DFT results

* RhCs2H5 in No. 123: HSE06 calculated energy gap 2.0 eV
* Hg2Cs3Cl7 in No. 139: r²SCAN+rVV10 crystallographic density D_x 4.55 g/cm3, energy relative to the most stable decomposition products -1 meV/atom, E_coh per atom 2.73 eV/atom
* HgTl2Br4 in No. 123: r²SCAN, of the electrons alone birefringence δ 0.125, refractive index 2.362
* Nb2CaO6 in No. 12: PBE static ε_r 17 [measured: Nb2CaO6 (Pbcn): static permittivity 22.8 (298 K, component 11, at 5-500 kHz)]
* Li2SrTe2 in P-3m1: HSE06 formation energy -1.5 eV/atom
* Tl2Te in Fm-3m: HSE06 calculated energy gap 0.0 eV
* ZrHfAsI2 in No. 156: optB86b-vdW crystallographic density D_x 7.26 g/cm3, DOS(E_F) 0.30 per eV per atom
* HfAuRb3F6 in No. 127: r²SCAN formation energy -3.0 eV/atom
* 2H-NbLiS2: r²SCAN, fully quasi-harmonic direction-averaged CLTE at 300 K (full QHA with r2SCAN) 13.4 ppm/K
* Tl3I2Br in No. 65: r²SCAN+rVV10 volume 38 A^3/atom
* Y3Al in Pm-3m, wavelength: 633, thickness: 10: PBEsol smallest principal plasma frequency ħω_p 3.71 eV, R(633 nm) 63 %, plasmonic figure of merit −ε′/ε″ at 633 nm 0.51, L* 81, color coordinate a* -2, CIE 1976 colour parameter b* 14
* Pb2TiO4 in Imm2: r²SCAN volume 15 A^3/atom
* Cu15Mg8Li13Sb4 in No. 164, no spin: r²SCAN crystallographic density D_x 4.45 g/cm3, E_coh per atom 2.88 eV/atom, DOS(E_F) 0.243 per eV per atom
* ZnCN2 in I-42d: r²SCAN+D4 crystallographic density D_x 3.40 g/cm3, energy relative to the most stable decomposition products -126 meV/atom
* Sn3Sr in No. 221: r²SCAN spectral width of the hyperbolic region 0.00 eV, CIELAB chroma C*_ab 2, L* 93, color coordinate a* -1, CIE 1976 colour parameter b* 2, smallest principal plasma frequency ħω_p 4.70 eV
* LiSbS2 in No. 15: r²SCAN+rVV10 with independent particles and HSE06's gap, where absorption reaches 1 per μm (remark: by direct transitions alone, 0.39 eV above the indirect gap) photon energy at which the absorption coefficient reaches 1 μm⁻¹ 1.02 eV